YFeCo₃B [#191] by PBEsol+DMFT at 600 K with a fixed double counting, paramagnetic -> paramagnet's gap by DMFT 0.0 eV, largest instantaneous local moment along one axis by DMFT 2.55 μB, paramagnet's largest lasting local moment along one axis by DMFT 2.20 μB
Li₂Ti₃O₇ [#11] by DFT-HSE06 -> theoretical least direct gap 4.85 eV
C₆H₄BO₂Br [#15] by diffusion Monte Carlo on cohesion (with LDA's fixed nodes) -> cohesive energy by diffusion Monte Carlo 5.29 eV per atom
ZnFeCrO₄ spinel [#74] by DFT-HSE06 -> theoretical band gap 2.69 eV